DFT results

compound & space group & system & functional & frontier-band DMFT long-time local moment [μB] \\
\hline
LaVO3 & Pnma & bands: r2scan, kelvin: 600 & r2SCAN+DMFT on the frontier bands at 600 K, paramagnetic & 2 \\
titanium vanadium oxide (Ti2VO6) & P42/mnm & bands: r2scan, kelvin: 600 & r2SCAN+DMFT on the frontier bands at 600 K, paramagnetic & 1 \\